Calculated properties

## (100) Zn3Ag2Au6 surface [C2/m], film 13.9 angstroms in thickness
PBEsol results
WF: 4.74 eV

## V2Cl3Br3 [P-62m], substitutional Ti impurity at the vanadium site (Ti_V), Ti doping level: 16.7%
r2SCAN+D3(BJ) results
cell length a: 6.326 Å
c-axis length: 6.010 Å
mean dopant-site bond length (CN = 6): 2.440 Å
per-atom volume change ΔV/V0: 1.107 %

## RbCsHCl [R3m], neutral interstitial Cs (Cs_i), 28-atom supercell, elemental reference states
r²SCAN results
E_form: 2.07 eV

## LiH2N [C2/c], isolated sheet, 1L
HSE06+D3 results
computed minimum direct band gap: 4.127 eV